formula  symmetry  case  theory  remark  result
Al4 Ge2 La2 Ni1  I4/mmm  biaxial ε<sub>∥</sub> = -1.2%, (100) plane  DFT (PBEsol)  -  V/N 19.4 Å3/atom
Ge1 Pt1 Si1 Ti2  Immm  -  DFT (PBEsol)  -  transverse wave speed c<sub>T</sub> in a polycrystalline solid 3.275 km/s; Debye characteristic temperature from elastic data 440.3 K
Sb1 Se2 Sn1  P2<sub>1</sub>/m  -  DFT (PBEsol)  -  electronic density of states near the Fermi level (within about 0.2 eV) 0.172 states/eV per atom
Ge2ZrTiO6  Pm  on the lattice of Ge2HfZrO6  DFT (PBEsol)  -  calculated minimum vertical band gap 2.566 eV
Ni1 Si1  Pmmn  sheared by +1.12% between the [001] and [010] axes  optPBE-vdW  -  electronic density of states near the Fermi level (within about 0.2 eV) 0.306 states/eV per atom; avg. Fermi velocity v<sub>F</sub> 5.737 10⁵ m/s; E<sub>strain</sub> 0.495 meV atom⁻¹; τ 1.196 GPa
Au6 O7 Si2  P2/c  -  DFT (PBEsol)  -  electronic density of states near the Fermi level (within about 0.4 eV) 0.233 states/eV per atom
Mn1 Ni1 Pd1 Pt1  Pmmm  -  AM05  -  V/N 13.2 Å3/atom
Mg2 O8 P2 Sr1  R-3  -  DFT (r2SCAN)  doubtful  harmonic average of the effective mass of holes over crystal directions 2.400 m_0